Computed values

When GaYO₂S (space group P4mm) is calculated with r²SCAN (remark: doubtful), the orientationally averaged effective hole mass (harmonic average) is 0.764 m_e.